Calculated properties

| formula | case | functional | remark | shortest nonbonded distance from adsorbate H to surface Sn [Å] |
|---|---|---|---|---|
| SiMe4 adsorbed on fluorinated rutile SnO2(110), with 4.7 terminal F and 4.7 bridging F per nm² | coverage 0.78 per nm², intact | r²SCAN+rVV10 | the gap nearly closes, so it's sensitive to the cell and method; at best metastable, as a reacted form is lower in r2SCAN+rVV10 | 3.36 |